Computed values

Within PBEsol, a phosphorus-for-nitrogen substitution in ZnTi3N in Cmcm (substitution level 1/6) is found to have a density of states N(E) averaged over approximately EF ± 0.4 eV of 0.712 states/eV per atom.
A neutral copper antisite on the gold site (site 1 of 7) in Cu3Au13 in Amm2 (32-site supercell) was studied in PBEsol, where its density of states N(E) averaged over approximately EF ± 0.4 eV equals 0.279 states/eV per atom.